Computed values

formula & space group & system & functional & cell volume per atom [Å³ per atom] \\
\hline
LaCoAl5 & P4/mmm & at 1.5 GPa & r²SCAN+rVV10 & 18.0 \\
TiV3C2P2 & P3m1 & - & DFT-PBEsol & 11.1 \\
NbMoSi$_4$ & C2/m & - & DFT-HSE06 & 13.9 \\
Ge7Si3 & R3m & - & DFT-HSE06 & 22.0 \\